First-principles data

[DFT-r2SCAN] Ba2RhIr3Sn4 in P-4m2, tetragonal, Mössbauer hyperfine parameters of 193Ir: mean isomer shift δ with respect to metallic iridium = 0.04 mm/s
[DFT-r2SCAN] K2SrBe2F8 in R-3m, rhombohedral: me* in the ab plane = 0.53 m_0, me* along c = 0.68 m_0
[r²SCAN+U] Rb2Cu3FeF12 in C2/m, monoclinic: nearest-neighbour Cu–F distance = 1.89 angstrom, nearest-neighbour Fe–F distance = 1.90 angstrom, nearest-neighbour Rb–F distance = 2.89 angstrom
[DFT-r2SCAN] TaV2W3Mo6 in Cmmm, orthorhombic: hyperbolic bandwidth = 0.00 eV, interband ε2 averaged over 800–2500 nm = 41
[DFT-r2SCAN] Ba2AgAtO6 in R-3, rhombohedral: mean atomic volume = 15.7 Å³ per atom
[DFT-r2SCAN] Li3LaCe2S6 in C2/m, monoclinic: saturation magnetic polarisation Js = 0.085 T
[DFT-HSE06] C12H16N2O4Se in C2, monoclinic: calculated electronic band gap = 5.16 eV
[r²SCAN+rVV10] C4H8O2S2 in P21/c, monoclinic: electron effective mass mn* (density of states) = 2.4 m_0, conduction band effective density of states Nc at 300 K = 9.1e+19 per cm³, energy separation to the next conduction band = 0.30 eV, hole effective mass = 4.5 m_0, valence band DOS mass = 4.5 m_0, effective density of states in the valence band at 300 K = 2.4e+20 per cm³